Formula	Symmetry	Case	Theory	Result
TiTaS4	#187	at 0.5 GPa	rev-vdW-DF2	density of electronic states g(E) within roughly 0.2 eV on either side of the Fermi level 0.517 states/eV per atom
Co2PtAl2	#139	-	PBEsol	density of electronic states g(E) within roughly 0.2 eV on either side of the Fermi level 0.829 states/eV per atom; spin polarization around the Fermi energy -61.39 %; largest local magnetic moment (spin contribution) 1.406 Bohr magnetons